Calculated properties

We ran harmonic transition-state theory on optB88-vdW//rev-vdW-DF2 on the surface reaction CH3C(C)CHC(CH2)CH3(ads) + O(ads) → CH3C(C)CHC(CH)CH3(ads) + OH(ads) on Ru(0001) (remark: the same calculation in rev-vdW-DF2 missed its lab check on barriers) and found that its log10 of the forward rate constant in s⁻¹ at 200 °C, per site at unit coverages is -2.2, its log10 of the forward rate constant in s⁻¹ at 300 °C, per site at unit coverages is 0.5, its log10 of the forward rate constant in s⁻¹ at 400 °C, per site at unit coverages is 2.4 and its log10 of the reverse rate constant in s⁻¹ at 300 °C, per site at unit coverages is 2.2.
We ran harmonic transition-state theory on RPBE//rev-vdW-DF2 on SiBrCH3* dissociation into SiCH3* and Br* on the Si-terminated C49-TiSi2(021) surface (a < c < b) (remark: the saddle is mainly another motion than the bond's breaking) and found that its log10 of the forward rate constant in s⁻¹ at 200 °C is 7.5, its log10 of the forward rate constant in s⁻¹ at 300 °C is 8.4, its log10 of the forward rate constant in s⁻¹ at 400 °C is 9.0 and its log10 of the reverse rate constant in s⁻¹ at 300 °C, per site at unit coverages is 3.4.
We ran harmonic transition-state theory on rev-vdW-DF2 on the reaction Ir(acac)(CO)2* → Ir(CH3C(O)CC(CH3)O)(CO)2* + H* on Ir(111) precovered with 6.2 CH3 per nm² (1.61 nm² cell, acac: acetylacetonate) (remark: this method missed its lab check on clean surfaces' barriers; the barrier may be too high, as the path starts above the reactants' lowest state; may be too fast, as any rise to the separated fragments isn't counted) and found that its log10 of the forward rate constant in s⁻¹ at 200 °C is -6.1, its log10 of the forward rate constant in s⁻¹ at 300 °C is -2.9, its log10 of the forward rate constant in s⁻¹ at 400 °C is -0.7 and its base-10 logarithm of the reaction probability per incident gas molecule at 300 °C, if not blocked by the layer is -8.2.
When the reaction Ti(N(CH3)2)2Cl2* + Al(N(CH3)2)2* → Al(N(CH3)2)2Cl* + Ti(N(CH3)2)2Cl* on Al-terminated γ-TiAl(110) is calculated with harmonic transition-state theory on RPBE//rev-vdW-DF2 (remark: may include the slab's own magnetism; close to its periodic image, so may depend on the cell's size; a lower minimum lies just before the saddle), the log10 of the forward rate constant in s⁻¹ at 200 °C, per site at unit coverages is 6.1, the log10 of the forward rate constant in s⁻¹ at 300 °C, per site at unit coverages is 7.3 and the log10 of the forward rate constant in s⁻¹ at 400 °C, per site at unit coverages is 8.2.